DFT results

With LAK on r2SCAN geometries, we obtain for an H atom (neighbours Ga at 1.55 Å (which has 3 O); nearest O at 2.72 and 2.72 Å) at an O vacancy holding one H (charge -1; as H on metal; the missing O was bonded to 2 Ga and 1 Zn; nearest metals Ga at 2.0 Å, Ga at 2.2 Å, In at 2.6 Å, Zn at 2.6 Å and Ga at 3.3 Å) in low-density amorphous structure of InGaZnO₄ at 5.24 grams per cubic centimetre (remark: such values missed their lab check, which had only other elements; a learned potential made the glass; it may ionize in a larger cell; metals trap two of the electrons, and in HSE06 such forms are almost never as stable as charge +1) an electric quadrupole coupling constant C_Q of the ²H nucleus of 0.084 MHz and an asymmetry η_Q of the quadrupole coupling tensor of 0.04.
With HSE06 on r2SCAN geometries, we obtain for an H atom (neighbours Zn at 1.61 Å (which has 3 O), Zn at 1.63 Å (4 O); nearest O at 2.68 and 2.92 Å) at an O vacancy holding one H (charge +1; as H on metal; the missing O was bonded to 1 Ga and 3 Zn; nearest metals Zn at 1.7 Å, Zn at 1.8 Å, Zn at 2.6 Å, Ga at 3.2 Å and Ga at 3.2 Å) in Ga-Zn-O in the amorphous phase (Ga:Zn at. ratio 1:1) (remark: such values missed their lab check, which had only other elements; a learned potential made the glass; includes a lasting rearrangement of the glass) an electric quadrupole coupling constant C_Q of the ²H nucleus of 0.109 MHz and an asymmetry η_Q of the quadrupole coupling tensor of 0.07.
Calculations on an H atom (of a hydroxyl; nearest O at 0.988 and 1.74 Å; its O has Zn at 1.92 Å (which has 4 O), Zn at 2.01 Å (4 O), In at 2.45 Å (6 O)) at interstitial H (charge +1; as a hydroxyl; nearest metals Zn at 2.3 Å, Zn at 2.5 Å, Ga at 2.5 Å, In at 2.9 Å and Ga at 3.0 Å) in a-InGaZnO (In:Ga:Zn = 1:1:2) with HSE06 on r2SCAN geometries (remark: such values missed their lab check, which had only other elements; a learned potential made the glass) yield an electric quadrupole coupling constant C_Q of the ²H nucleus of 0.225 MHz and an asymmetry η_Q of the quadrupole coupling tensor of 0.03.
Calculations on an H atom (of a hydroxyl; nearest O at 0.979 and 1.86 Å; its O has Ga at 2.00 Å (which has 4 O), In at 2.05 Å (6 O)) at interstitial H (charge -1; as a hydroxyl; nearest metals Ga at 2.5 Å, In at 2.6 Å, Ga at 2.7 Å, Ga at 3.0 Å and Ga at 3.1 Å) in In-Ga-O in the amorphous phase (In:Ga at. ratio 1:5) with LAK on r2SCAN geometries (remark: such values missed their lab check, which had only other elements; a learned potential made the glass; metals trap two of the electrons, and in HSE06 such forms are almost never as stable as charge +1) yield an electric quadrupole coupling constant C_Q of the ²H nucleus of 0.247 MHz and an asymmetry η_Q of the quadrupole coupling tensor of 0.06.
With HSE06 on r2SCAN geometries, we obtain for an H atom (of a hydroxyl; nearest O at 0.976 and 2.44 Å; its O has Ga at 2.06 Å (which has 5 O), Zn at 2.07 Å (4 O), In at 2.36 Å (5 O); H at 1.70 Å) at an O vacancy holding two H (charge +2; as one H on metal and a hydroxyl; the missing O was bonded to 1 In, 1 Ga and 1 Zn; nearest metals Ga at 2.1 Å, Zn at 2.5 Å, In at 2.7 Å, Zn at 3.3 Å and Ga at 3.5 Å) in a-InGaZnO (In:Ga:Zn = 1:3:6) (remark: such values missed their lab check, which had only other elements; a learned potential made the glass) an electric quadrupole coupling constant C_Q of the ²H nucleus of 0.270 MHz and an asymmetry η_Q of the quadrupole coupling tensor of 0.04.
Calculations on an H atom (of a hydroxyl; nearest O at 0.980 and 2.10 Å; its O has Zn at 1.97 Å (which has 4 O), Zn at 2.05 Å (4 O), Zn at 2.06 Å (4 O)) at interstitial H (charge -1; as a hydroxyl; nearest metals Zn at 2.5 Å, Zn at 2.6 Å, Zn at 2.7 Å, Zn at 3.0 Å and Zn at 3.0 Å) in Ga-Zn-O in the amorphous phase (Ga:Zn at. ratio 1:5) with LAK on r2SCAN geometries (remark: such values missed their lab check, which had only other elements; a learned potential made the glass; it may ionize in a larger cell; metals trap two of the electrons, and in HSE06 such forms are almost never as stable as charge +1) yield an electric quadrupole coupling constant C_Q of the ²H nucleus of 0.254 MHz and an asymmetry η_Q of the quadrupole coupling tensor of 0.02.
Calculations on an H atom (of a hydroxyl; nearest O at 0.972 and 2.39 Å; its O has Zn at 2.12 Å (which has 4 O), Zn at 2.18 Å (4 O), In at 2.22 Å (5 O)) at interstitial H (charge +1; as a hydroxyl; nearest metals Zn at 2.5 Å, Zn at 2.6 Å, In at 2.7 Å, In at 3.0 Å and Zn at 3.3 Å) in a-InGaZnO (In:Ga:Zn = 5:1:6) with LAK on r2SCAN geometries (remark: such values missed their lab check, which had only other elements; a learned potential made the glass) yield an electric quadrupole coupling constant C_Q of the ²H nucleus of 0.286 MHz and an asymmetry η_Q of the quadrupole coupling tensor of 0.01.
Calculations on an H atom (neighbours Ga at 1.60 Å (which has 3 O); nearest O at 2.59 and 2.65 Å) at an O vacancy holding one H (charge +1; as H on metal; the missing O was bonded to 1 In and 3 Ga; nearest metals Ga at 1.6 Å, Ga at 2.3 Å, In at 2.4 Å, Ga at 2.5 Å and Ga at 3.1 Å) in a-InGaZnO (In:Ga:Zn = 1:3:2) with LAK on r2SCAN geometries (remark: such values missed their lab check, which had only other elements; a learned potential made the glass) yield an electric quadrupole coupling constant C_Q of the ²H nucleus of 0.072 MHz and an asymmetry η_Q of the quadrupole coupling tensor of 0.02.
Calculations on an H atom (of a hydroxyl; nearest O at 0.991 and 1.73 Å; its O has Zn at 2.04 Å (which has 4 O), Zn at 2.11 Å (4 O), In at 2.30 Å (5 O)) at an O vacancy holding two H (charge +2; as one H on metal and a hydroxyl; the missing O was bonded to 2 In and 1 Zn; nearest metals In at 2.0 Å, In at 2.1 Å, Zn at 2.3 Å, In at 3.2 Å and Zn at 3.3 Å) in a-InGaZnO (In:Ga:Zn = 5:1:3) with LAK on r2SCAN geometries (remark: such values missed their lab check, which had only other elements; a learned potential made the glass) yield an electric quadrupole coupling constant C_Q of the ²H nucleus of 0.213 MHz and an asymmetry η_Q of the quadrupole coupling tensor of 0.04.
Calculations on an H atom (neighbours Ga at 1.64 Å (which has 3 O), Ga at 1.87 Å (4 O); nearest O at 2.50 and 2.59 Å) at an O vacancy holding one H (charge +1; as H on metal; the missing O was bonded to 3 Ga; nearest metals Ga at 1.8 Å, Ga at 2.0 Å, Ga at 2.3 Å, Ga at 3.3 Å and Zn at 3.4 Å) in Ga-Zn-O in the amorphous phase (Ga:Zn at. ratio 2:1) with LAK on r2SCAN geometries (remark: such values missed their lab check, which had only other elements; a learned potential made the glass) yield an electric quadrupole coupling constant C_Q of the ²H nucleus of 0.082 MHz and an asymmetry η_Q of the quadrupole coupling tensor of 0.22.
Calculations on an H atom (neighbours Zn at 1.63 Å (which has 3 O), Ga at 1.85 Å (4 O); nearest O at 2.50 and 2.60 Å) at an O vacancy holding one H (charge -1; as H on metal; the missing O was bonded to 1 In, 1 Ga and 2 Zn; nearest metals Zn at 1.6 Å, In at 1.6 Å, Zn at 2.1 Å, Zn at 2.4 Å and Ga at 2.9 Å) in a-InGaZnO (In:Ga:Zn = 1:1:4) with HSE06 on r2SCAN geometries (remark: such values missed their lab check, which had only other elements; a learned potential made the glass; it may ionize in a larger cell; metals trap two of the electrons, and in HSE06 such forms are almost never as stable as charge +1) yield an electric quadrupole coupling constant C_Q of the ²H nucleus of 0.051 MHz and an asymmetry η_Q of the quadrupole coupling tensor of 0.68.
With HSE06 on r2SCAN geometries, we obtain for an H atom (of a hydroxyl; nearest O at 0.991 and 1.77 Å; its O has In at 2.17 Å (which has 5 O), In at 2.19 Å (6 O)) at interstitial H (charge +1; as a hydroxyl; nearest metals In at 2.4 Å, In at 2.7 Å, In at 2.8 Å, In at 2.9 Å and In at 3.3 Å) in In-Zn-O in the amorphous phase (In:Zn at. ratio 2:1) (remark: such values missed their lab check, which had only other elements; a learned potential made the glass) an electric quadrupole coupling constant C_Q of the ²H nucleus of 0.221 MHz and an asymmetry η_Q of the quadrupole coupling tensor of 0.10.
Calculations on an H atom (neighbours In at 1.83 Å (which has 5 O), In at 2.18 Å (5 O), In at 2.44 Å (5 O); nearest O at 2.65 and 2.69 Å) at an O vacancy holding one H (charge +1; as H on metal; the missing O was bonded to 3 In and 1 Zn; nearest metals In at 1.9 Å, In at 2.2 Å, In at 2.3 Å, Ga at 3.5 Å and Zn at 3.5 Å) in amorphous In-Ga-Zn oxide (In:Ga:Zn = 2:1:1) with HSE06 on r2SCAN geometries (remark: such values missed their lab check, which had only other elements; a learned potential made the glass; includes a lasting rearrangement of the glass) yield an electric quadrupole coupling constant C_Q of the ²H nucleus of 0.034 MHz and an asymmetry η_Q of the quadrupole coupling tensor of 0.59.
With LAK on r2SCAN geometries, we obtain for an H atom (neighbours In at 1.92 Å (which has 5 O), In at 2.01 Å (5 O); nearest O at 2.63 and 2.76 Å) at an O vacancy holding two H (charge +2; as one H on metal and a hydroxyl; the missing O was bonded to 2 In and 2 Zn; nearest metals In at 2.2 Å, In at 2.6 Å, Zn at 2.7 Å, Zn at 3.0 Å and In at 3.8 Å) in a-InGaZnO (In:Ga:Zn = 2:1:2) (remark: such values missed their lab check, which had only other elements; a learned potential made the glass; the structure isn't a minimum in HSE06; the sign means little, as η is near 1) an electric quadrupole coupling constant C_Q of the ²H nucleus of 0.031 MHz and an asymmetry η_Q of the quadrupole coupling tensor of 0.98.
With r²SCAN, we obtain for an H atom (neighbours In at 1.78 Å (which has 4 O), In at 2.10 Å (5 O); nearest O at 2.51 and 2.77 Å) at an O vacancy holding two H (charge 0; as two H on metals; the missing O was bonded to 3 In and 1 Zn; nearest metals In at 2.1 Å, In at 2.2 Å, Zn at 2.3 Å, In at 3.1 Å and In at 3.2 Å) in amorphous In-Ga-Zn oxide (In:Ga:Zn = 10:1:1) (remark: such values missed their lab check, which had only other elements; a learned potential made the glass) an electric quadrupole coupling constant C_Q of the ²H nucleus of 0.061 MHz and an asymmetry η_Q of the quadrupole coupling tensor of 0.07.
Calculations on an H atom (neighbours Ga at 1.63 Å (which has 3 O), In at 2.00 Å (4 O); nearest O at 2.80 and 2.88 Å) at an O vacancy holding one H (charge +1; as H on metal; the missing O was bonded to 1 In, 1 Ga and 1 Zn; nearest metals Ga at 1.8 Å, In at 2.1 Å, Zn at 2.4 Å, In at 3.2 Å and Zn at 3.3 Å) in a-InGaZnO (In:Ga:Zn = 4:2:3) with r²SCAN (remark: such values missed their lab check, which had only other elements; a learned potential made the glass) yield an electric quadrupole coupling constant C_Q of the ²H nucleus of 0.078 MHz and an asymmetry η_Q of the quadrupole coupling tensor of 0.18.
Calculations on an H atom (neighbours Ga at 1.67 Å (which has 4 O), In at 2.01 Å (5 O); nearest O at 2.71 and 2.74 Å) at an O vacancy holding one H (charge -1; as H on metal; the missing O was bonded to 3 In and 1 Ga; nearest metals In at 2.0 Å, Ga at 2.1 Å, In at 2.5 Å, In at 3.3 Å and In at 3.6 Å) in In-Ga-O in the amorphous phase (In:Ga at. ratio 3:1) with r²SCAN (remark: such values missed their lab check, which had only other elements; a learned potential made the glass; it may ionize in a larger cell; metals trap two of the electrons, and in HSE06 such forms are almost never as stable as charge +1; includes a lasting rearrangement of the glass) yield an electric quadrupole coupling constant C_Q of the ²H nucleus of 0.070 MHz and an asymmetry η_Q of the quadrupole coupling tensor of 0.09.
Calculations on an H atom (neighbours Zn at 1.68 Å (which has 3 O), In at 1.92 Å (5 O); nearest O at 2.49 and 2.64 Å) at interstitial H (charge -1; as H on metal; nearest metals Zn at 1.7 Å, In at 1.9 Å, Ga at 2.4 Å, Zn at 3.2 Å and In at 3.3 Å) in amorphous In-Ga-Zn oxide (In:Ga:Zn = 3:1:2) with HSE06 on r2SCAN geometries (remark: such values missed their lab check, which had only other elements; a learned potential made the glass; usually not the lowest form at this charge) yield an electric quadrupole coupling constant C_Q of the ²H nucleus of 0.064 MHz and an asymmetry η_Q of the quadrupole coupling tensor of 0.26.
Calculations on an H atom (of a hydroxyl; nearest O at 0.970 and 2.34 Å; its O has Ga at 1.89 Å (which has 5 O), Ga at 1.94 Å (3 O)) at interstitial H (charge -1; as a hydroxyl; nearest metals Ga at 2.4 Å, Ga at 2.4 Å, Zn at 2.9 Å, Ga at 2.9 Å and Ga at 3.3 Å) in Ga-Zn-O in the amorphous phase (Ga:Zn at. ratio 5:1) with r²SCAN (remark: such values missed their lab check, which had only other elements; a learned potential made the glass; metals trap two of the electrons, and in HSE06 such forms are almost never as stable as charge +1) yield an electric quadrupole coupling constant C_Q of the ²H nucleus of 0.287 MHz and an asymmetry η_Q of the quadrupole coupling tensor of 0.07.
Calculations on an H atom (of a hydroxyl; nearest O at 0.979 and 2.12 Å; its O has Ga at 2.02 Å (which has 5 O), Zn at 2.07 Å (4 O), In at 2.48 Å (6 O)) at interstitial H (charge +1; as a hydroxyl; nearest metals Ga at 2.5 Å, Zn at 2.6 Å, In at 2.8 Å, In at 2.8 Å and In at 3.0 Å) in a-InGaZnO (In:Ga:Zn = 2:2:1) with LAK on r2SCAN geometries (remark: such values missed their lab check, which had only other elements; a learned potential made the glass) yield an electric quadrupole coupling constant C_Q of the ²H nucleus of 0.258 MHz and an asymmetry η_Q of the quadrupole coupling tensor of 0.07.
Calculations on an H atom (neighbours Ga at 1.67 Å (which has 4 O), In at 2.03 Å (5 O); nearest O at 2.50 and 2.64 Å) at an O vacancy holding two H (charge +2; as one H on metal and a hydroxyl; the missing O was bonded to 3 In and 1 Ga; nearest metals Ga at 1.7 Å, In at 2.3 Å, In at 2.6 Å, In at 2.9 Å and In at 3.3 Å) in a-InGaZnO (In:Ga:Zn = 3:1:1) with HSE06 on r2SCAN geometries (remark: such values missed their lab check, which had only other elements; a learned potential made the glass) yield an electric quadrupole coupling constant C_Q of the ²H nucleus of 0.060 MHz and an asymmetry η_Q of the quadrupole coupling tensor of 0.31.